K₂Fe(SO₄)₂·2H₂O (P1̄, No. 2) by r2SCAN+U and HSE06 → strongest infrared line 1042 cm-1, strongest infrared line's intensity 1506 km/mol, total infrared intensity 12889 km/mol, highest polar longitudinal frequency 3628 cm-1